r2SCAN+rVV10 gives the etch step CH3Cl(g) → CH3 (on 1 As) + Cl (on 1 In) (CH3Cl breaking its C-Cl bond) on uncovered In0.5Ga0.5As (110) crystal face (1.46 nm² supercell) (remark: the alloy is an ordered stand-in) a scissile Cl–C bond length in the transition structure of 2.23 Å and a lower limit of the transition-state imaginary vibrational frequency of 415 cm^-1.